DFT results

Task: estimate the SevenNet-l3i5 (machine-learned potential) result for a Hf-on-Zr substitution (HfZr) in hexagonal ZrCu<sub>2</sub>Sn (P6<sub>3</sub>/mmc) (on 1 of 8 sublattice sites).
Answer: energy of substitution 0.3 eV